Computed values

We ran r2SCAN on HgNa2F6 (#58) and found that its Hg 5d orbital occupancy per atom is 9.2, its mercury 5d band centre (filled states only, valence band top at zero) is -5.47 eV, its F 2p orbital occupancy per atom is 5.6 and its fluorine 2p band centre (filled states only, valence band top at zero) is -1.73 eV.
When CuSc2Ge2 (#127) is calculated with r2SCAN, the Ge 4p orbital occupancy per atom is 3.2 and the occupied Ge 4p band center relative to the Fermi level is -3.16 eV.
When BiSnIr (#216) is calculated with r2SCAN, the Bi 6s orbital occupancy per atom is 1.7, the occupied Bi 6s band center relative to the Fermi level is -11.45 eV, the Bi 6p orbital occupancy per atom is 3.0 and the occupied Bi 6p band center relative to the Fermi level is -4.10 eV.
When C7HClKNO4 (P21/c) is calculated with r2SCAN+rVV10, the K 3p orbital occupancy per atom is 6.0, the potassium 3p band centre (filled states only, valence band top at zero) is -11.58 eV, the C 2p orbital occupancy per atom is 2.3, the carbon 2p band centre (filled states only, valence band top at zero) is -5.68 eV, the O 2p orbital occupancy per atom is 4.6 and the oxygen 2p band centre (filled states only, valence band top at zero) is -3.96 eV.
When GaInSr4 (#2) is calculated with r2SCAN, the In 5s orbital occupancy per atom is 1.7, the occupied In 5s band center relative to the Fermi level is -5.06 eV, the In 5p orbital occupancy per atom is 3.6, the occupied In 5p band center relative to the Fermi level is -0.83 eV, the Ga 4s orbital occupancy per atom is 1.5 and the occupied Ga 4s band center relative to the Fermi level is -5.71 eV.
We ran r2SCAN on La2Ni4Sb3As (P-4m2) and found that its Sb 5s orbital occupancy per atom is 1.5, its occupied Sb 5s band center relative to the Fermi level is -10.10 eV, its Sb 5p orbital occupancy per atom is 3.6, its occupied Sb 5p band center relative to the Fermi level is -3.69 eV, its As 4s orbital occupancy per atom is 1.7 and its occupied As 4s band center relative to the Fermi level is -11.40 eV.
We ran r2SCAN on AgZr2N (#63) and found that its Zr 4d orbital occupancy per atom is 2.8, its occupied Zr 4d band center relative to the Fermi level is -2.65 eV, its Ag 4d orbital occupancy per atom is 9.7, its occupied Ag 4d band center relative to the Fermi level is -5.15 eV, its N 2p orbital occupancy per atom is 4.1 and its occupied N 2p band center relative to the Fermi level is -5.22 eV.
When SnZnLa2O6 (#148) is calculated with r2SCAN, the Sn 5s orbital occupancy per atom is 0.6, the tin 5s band centre (filled states only, valence band top at zero) is -6.44 eV, the Sn 5p orbital occupancy per atom is 0.8, the tin 5p band centre (filled states only, valence band top at zero) is -3.82 eV, the O 2p orbital occupancy per atom is 5.0 and the oxygen 2p band centre (filled states only, valence band top at zero) is -2.12 eV.
When Np2LaTl3Te6 (#12) is calculated with r2SCAN+rVV10, the Np 6d orbital occupancy per atom is 2.0, the Np 5f orbital occupancy per atom is 4.2, the neptunium 5f band centre (filled states only, valence band top at zero) is -0.84 eV, the Te 5s orbital occupancy per atom is 1.7, the tellurium 5s band centre (filled states only, valence band top at zero) is -10.77 eV and the Te 5p orbital occupancy per atom is 4.4.
When Cd11Ba (#141) is calculated with r2SCAN, the Ba 5p orbital occupancy per atom is 6.0, the occupied Ba 5p band center relative to the Fermi level is -14.14 eV, the Cd 4d orbital occupancy per atom is 10 and the occupied Cd 4d band center relative to the Fermi level is -9.42 eV.
When Cs2LiGaAs2 (Ibam) is calculated with r2SCAN+rVV10, the Cs 5p orbital occupancy per atom is 5.9, the cesium 5p band centre (filled states only, valence band top at zero) is -9.55 eV, the Ga 4s orbital occupancy per atom is 1.1, the gallium 4s band centre (filled states only, valence band top at zero) is -6.34 eV, the Ga 4p orbital occupancy per atom is 1.9 and the As 4s orbital occupancy per atom is 1.6.
When C10H8Br2Cl2N2Pt (#2) is calculated with r2SCAN+rVV10, the C 2p orbital occupancy per atom is 2.7, the carbon 2p band centre (filled states only, valence band top at zero) is -5.78 eV, the Br 4p orbital occupancy per atom is 5.0, the bromine 4p band centre (filled states only, valence band top at zero) is -3.08 eV, the Cl 3p orbital occupancy per atom is 5.5 and the chlorine 3p band centre (filled states only, valence band top at zero) is -2.35 eV.